Computed values

TiW2CrN2 (P4mm) was studied in r²SCAN, where its lattice constant a equals 2.979 Å, its lattice constant c equals 7.535 Å, its density equals 12.31 g/cm³, its mean distance to the nearest neighbour equals 2.088 Å and its shortest distance between two atoms equals 1.984 Å.

Fe6Co2PdPtNi6 (Fmm2) was studied in PET-OMat-S (machine-learned potential), where its volume equals 11.8 Å³ per atom.

Within r²SCAN, Ba₂MgBi₂ (Cmc2₁) is found to have a lattice constant a of 5.012 Å, a lattice constant b of 18.76 Å and a lattice constant c of 8.641 Å.

Au substituting for Mg (site 2 of 2) in MgHgS2 (Cm) (1 in 8) was studied in r²SCAN, where its substitution energy equals 4.27 eV.

Within PBEsol, the (11-20) surface of Zr4C2TeSe (P-6m2) (6.9 Å film) is found to have a density of states within about 0.2 eV of the Fermi level of 0.593 states/eV per atom.

Within HSE06, a neutral Ti vacancy (V_Ti) (14-fold site) in Ti₄ZnN₂ (Cmcm) (42-atom host supercell, chemical potentials taken from the elemental phases) (remark: doubtful: it includes the strain energy of another functional's geometry) is found to have a formation energy of 3.54 eV.

Within SCAN+rVV10, the (010) YHOS surface (P2₁/m) (5.8-Å-thick slab) is found to have an electron affinity of 2.02 eV.

Sb at the Sn position (Sb_Sn) (site 1 of 7) in CdSn₇O₈ (P4mm) (substitution level 1/14) was studied in HISS, where its density of states within about 0.4 eV of the Fermi level equals 0.106 states/eV per atom.

The (010) surface of Cu2CdGeS3Te (Cm) (4.0 Å film) was studied in PBEsol, where its ionization potential equals 5.68 eV.

Within HSE06, As at the Se position (As_Se) in PdSiS₂Se (C2/m) (substitution level 1/6) is found to have a calculated widest gap near the Fermi level of 1.064 eV, a calculated gap between filled and empty levels of 1.064 eV, a net spin moment of the cell of 1 μB and a largest spin moment on one atom of 0.168 μB.

Within r2SCAN+rVV10, neutral O in an interstitial position (Oᵢ) in ordered Mg₀.₅Cd₀.₅S₀.₅Te₀.₅ (I2₁2₁2₁) (32-atom host supercell, chemical potentials taken from the elemental phases) is found to have a formation energy of -1.07 eV.

Within HSE06, Pb₂CdSnSe₄ (R3m) is found to have a formation energy of -0.55 eV per atom.

A neutral native Sn interstitial (Snᵢ) in ordered Sn₀.₆Ge₀.₄ (I4̄m2) (supercell of 30 atoms, under tin-rich conditions) was studied in PET-OMat-S (machine-learned potential), where its formation energy equals 1.95 eV.

Within HSE03, a sheet of ZnMoF6 (C2/m) (2 layers) is found to have an electron affinity of 5.70 eV.

Within PET-MAD-S 1.6 (machine-learned potential), a neutral Se vacancy (V_Se) (site 2 of 3) in ordered W₀.₂₅Mo₀.₇₅Se₁.₅Te₀.₅ (Imm2) (24-atom host supercell, chemical potentials taken from the elemental phases) (remark: doubtful: it includes the strain energy of another functional's geometry) is found to have a formation energy of 3.01 eV.

Ir at the Co position (Ir_Co) (next to 9 Co and 3 Cu) in Co₃Ni₃Cu₄ (P3m1) (11.1% Ir doping) was studied in r2SCAN+rVV10, where its density of states within about 0.4 eV of the Fermi level equals 0.714 states/eV per atom, its spin polarisation near the Fermi level equals -52.05 %, its net spin moment of the cell equals 20.73 μB and its largest spin moment on one atom equals 2.007 μB.